Computed values

La3BeAlS7 (space group P63, #173) | r2SCAN | ⟨q_Bader⟩(La): 1.95 e | ⟨q_Bader⟩(Be): 1.68 e | ⟨q_Bader⟩(Al): 2.36 e | ⟨q_Bader⟩(S): -1.41 e
TaPd4Zn5 (space group P4/mmm, #123) | r2SCAN | electronic density of states N(EF) with SO coupling: 0.31 per eV per atom
BaSrPdO3 (space group Imm2, #44) | r2SCAN | electron DOS mass mde: 1.7 mₑ | effective density of states at the conduction band edge at 300 K: 5.7e+19 per cm³ | energy separation to the next conduction band: 2.49 eV | hole effective mass mh*: 2.2 mₑ | valence-band density-of-states effective mass: 4.5 mₑ | 300 K effective density of valence-band states NV: 2.4e+20 per cm³
SnP2O6 (space group Cc, #9) | r2SCAN | electron DOS mass mde: 1.6 mₑ | effective density of states at the conduction band edge at 300 K: 5.2e+19 per cm³ | energy separation to the next conduction band: 1.02 eV | hole effective mass mh*: 2.8 mₑ | valence-band density-of-states effective mass: 5.1 mₑ | 300 K effective density of valence-band states NV: 2.9e+20 per cm³
Ga4SnBi (space group F-43m) | r2SCAN | plasma energy: 9.79 eV | root mean square (RMS) electron velocity on the Fermi surface: 13.5 ×10⁵ m/s | resistivity–mean free path product (ρλ): 7.20 ×10⁻¹⁶ Ω m²
Zr6ZnIn5 (space group Cmmm, #65) | r2SCAN | average interband ε₂ between 800 and 2500 nm: 23
Tl2AgBiF6 (space group C2/m, #12) | HSE06 | calculated direct band gap: 3.83 eV | calculated band-gap energy (incl. SOC): 3.46 eV | calculated smallest same-k valence-to-conduction gap with SOC: 3.58 eV
ScNiRhIn (space group F-43m) | r2SCAN | In 5s PDOS per atom integrated over occupied states: 1.2 | EF-referenced center of mass of the occupied In 5s partial DOS: -6.69 eV | In 5p PDOS per atom integrated over occupied states: 2.5 | EF-referenced center of mass of the occupied In 5p partial DOS: -3.26 eV
Ba2Au3Ga4Si (space group P-4m2, #115) | r2SCAN | plasma energy: 4.04 eV | root mean square (RMS) electron velocity on the Fermi surface: 5.23 ×10⁵ m/s | resistivity–mean free path product (ρλ): 16.8 ×10⁻¹⁶ Ω m² | min. plasma freq.: 2.39 eV | ωp,max: 4.65 eV | product of bulk resistivity and mean free path (ρ0λ) along the optimal axis: 13.0 ×10⁻¹⁶ Ω m²
Li2CuAs (space group P63/mmc) | r2SCAN | (ρλ)_max (worst transport axis): 166 ×10⁻¹⁶ Ω m²
TiSi2O6 (space group C2/c) | r2SCAN | b-axis electron effective mass: 7.0 mₑ | electron m* at 10° relative to the c axis: 10 mₑ
Mg3MnTe4 (space group P-4m2) | r²SCAN+rVV10 | bulk modulus: 40 GPa
NaAgPbF6 (space group P42nm, #102) | r2SCAN | ⟨q_Bader⟩(Na): 0.92 e | ⟨q_Bader⟩(Ag): 0.86 e | ⟨q_Bader⟩(Pb): 2.46 e | ⟨q_Bader⟩(F): -0.71 e
Mn4GaAl5 (space group C2/m, #12) | r2SCAN | magnetic moment: 1.15 μ_B/atom
KNd2NbO6 (space group C2/m, #12) | r2SCAN | electron DOS mass mde: 2.0 mₑ | effective density of states at the conduction band edge at 300 K: 7.2e+19 per cm³ | energy separation to the next conduction band: 0.15 eV | hole effective mass mh*: 2.5 mₑ | valence-band density-of-states effective mass: 2.8 mₑ | 300 K effective density of valence-band states NV: 1.2e+20 per cm³
Sr6MgAl (space group I4/mmm) | r2SCAN | dNN(Sr–Al): 3.52 Å | dNN(Sr–Mg): 3.52 Å | nearest-neighbour spacing d(Sr–Sr): 3.95 Å
VNi4Pt4 (space group I4/mmm, #139) | r2SCAN | V/N: 12.9 Å^3/atom
Th5AsS4 (space group Immm) | r2SCAN | interband part of Im ε(ω) at a photon energy of 3 eV: 2.5 | interband part of Im ε(ω) at a photon energy of 5 eV: 5.0
Ta3MoCr8 (space group P3m1) | r2SCAN | mean Bader basin volume V_Bader of Ta: 15.1 Å3 | mean Bader basin volume V_Bader of Mo: 16.5 Å3 | mean Bader basin volume V_Bader of Cr: 12.5 Å3
K3InNp2O9 (space group P-3m1, #164) | r2SCAN | me* in the ab plane: 5.5 mₑ | electron effective mass along c: 8.0 mₑ
RhSnBi (space group F-43m, #216) | r2SCAN | V/N: 23.2 Å^3/atom
MgHf3Co4 (space group R-3m, #166) | r2SCAN | dNN(Hf–Co): 2.64 Å | dNN(Mg–Co): 2.72 Å
La2Ni4SnP3 (space group P-4m2) | r2SCAN | interband part of Im ε(ω) at a photon energy of 3 eV: 11 | interband part of Im ε(ω) at a photon energy of 5 eV: 8.9
Li4Ti3S8 (space group R-3m, #166) | r2SCAN | dNN(Li–S): 2.39 Å | dNN(Ti–S): 2.43 Å
Rb4Mg2PbSn (space group Amm2, #38) | r2SCAN | V/N: 43.8 Å^3/atom
Ca2MgPt3 (space group R-3m, #166) | r2SCAN | interband part of Im ε(ω) at a photon energy of 0.5 eV: 43 | interband part of Im ε(ω) at a photon energy of 0.75 eV: 64 | interband part of Im ε(ω) at a photon energy of 1 eV: 32 | interband part of Im ε(ω) at a photon energy of 1.25 eV: 22 | interband part of Im ε(ω) at a photon energy of 1.5 eV: 14 | interband part of Im ε(ω) at a photon energy of 2 eV: 16
Cs2Nb3O5F7 (space group C2/c) | r2SCAN | formation energy: -3.21 eV/atom
C15H11CrNO3 (space group P-1, #2) | r²SCAN+rVV10 | V/N: 10.0 Å^3/atom
C8H2O3Br2 (space group P-1, #2) | r²SCAN+rVV10 | elastic constant C44: 4.8 GPa | elastic constant C55: 16.3 GPa | elastic constant C66: 7.3 GPa | elastic constant C14: 0.7 GPa | elastic constant C15: -2.5 GPa | elastic constant C16: -6.5 GPa
Y2Co3Ge4 (space group Cmce, #64) | r2SCAN | dNN(Co–Ge): 2.39 Å | dNN(Y–Ge): 2.91 Å
CuNiAlF6 (space group P-31c, #163) | r²SCAN+U | B/G: 5.89 | P-wave velocity VP: 4.52 km s⁻¹ | transverse sound velocity: 1.68 km s⁻¹ | average acoustic velocity: 1.91 km s⁻¹ | ΘD: 252 K | minimal lattice thermal conductivity (k_min): 0.87 W m⁻¹ K⁻¹
MoP2O7 (space group P21/c) | r²SCAN+U | formation energy relative to the convex hull: 5 meV/atom | density: 3.24 g/cm^3